- rock-salt MgO with 2 Be for Mg in 16 formula units, one quasi-random cell, (001) film at 0% biaxial strain, space group Cm, pseudocubic axes a ≤ b: r2SCAN+rVV10 (remark: not checked against measurements; includes local shifts around the defects) mean polar displacement of Mg along a 0.026 Å, mean polar displacement of Mg along b 0.011 Å, mean polar displacement of Mg along c 0.026 Å, ionic polarization from formal charges 19.7 μC/cm²